First-principles data

Calculations on As<sub>2</sub>CdCu<sub>2</sub>Sr [P-3m1] with PET-MAD-S 1.6 (machine-learned potential) yield an elastic tensor component C<sub>11</sub> of 144.8 GPa, an elastic tensor component C<sub>12</sub> of 52.00 GPa, an elastic tensor component C<sub>13</sub> of 41.98 GPa, an elastic tensor component C<sub>33</sub> of 75.54 GPa and an elastic tensor component C<sub>44</sub> of 3.44 GPa.

Calculations on Ag<sub>2</sub>AuPd [P-3m1] with r²SCAN (remark: doubtful: the cell is unstable against strain in DFT) yield an elastic tensor component C<sub>11</sub> of 83.94 GPa, an elastic tensor component C<sub>12</sub> of 109.2 GPa, an elastic tensor component C<sub>13</sub> of 75.89 GPa, an elastic tensor component C<sub>33</sub> of 184.3 GPa and an elastic tensor component C<sub>44</sub> of 37.17 GPa.

Calculations on In<sub>5</sub>Ni<sub>4</sub> [I4/mmm] with PBEsol (remark: doubtful: the cell is unstable against strain in DFT) yield an elastic tensor component C<sub>11</sub> of 152.3 GPa, an elastic tensor component C<sub>12</sub> of 86.94 GPa, an elastic tensor component C<sub>13</sub> of 86.20 GPa, an elastic tensor component C<sub>33</sub> of 137.8 GPa and an elastic tensor component C<sub>44</sub> of -28.95 GPa.

With PET-OMat-S (machine-learned potential), we obtain for Hf<sub>4</sub>MoNb<sub>4</sub> [I4/mmm] an elastic tensor component C<sub>11</sub> of 173.9 GPa, an elastic tensor component C<sub>12</sub> of 90.55 GPa, an elastic tensor component C<sub>13</sub> of 89.74 GPa, an elastic tensor component C<sub>33</sub> of 189.1 GPa and an elastic tensor component C<sub>44</sub> of 6.53 GPa.

With MACE-MPA-0 (machine-learned potential), we obtain for La3SnO2 [I4/mmm] an elastic tensor component C<sub>11</sub> of 69.44 GPa, an elastic tensor component C<sub>12</sub> of 130.8 GPa, an elastic tensor component C<sub>13</sub> of 37.02 GPa, an elastic tensor component C<sub>33</sub> of 129.3 GPa and an elastic tensor component C<sub>44</sub> of 11.35 GPa.

With SevenNet-0 (machine-learned potential), we obtain for AgPdTlZr [F-43m] an elastic tensor component C<sub>11</sub> of 109.6 GPa, an elastic tensor component C<sub>12</sub> of 119.6 GPa and an elastic tensor component C<sub>44</sub> of 36.65 GPa.

Calculations on AuInSb [F-43m] (lattice parameters set to InNiSb values) with SevenNet-0 (machine-learned potential) yield an elastic tensor component C<sub>11</sub> of 182.5 GPa, an elastic tensor component C<sub>12</sub> of 164.6 GPa and an elastic tensor component C<sub>44</sub> of -7.68 GPa.

Calculations on La2OS2 [P4/nmm] with r2SCAN+D3(BJ) (remark: doubtful: the cell is unstable against strain in DFT) yield an elastic tensor component C<sub>11</sub> of 136.1 GPa, an elastic tensor component C<sub>12</sub> of 47.68 GPa, an elastic tensor component C<sub>13</sub> of 43.14 GPa, an elastic tensor component C<sub>33</sub> of 99.72 GPa and an elastic tensor component C<sub>44</sub> of -9.91 GPa.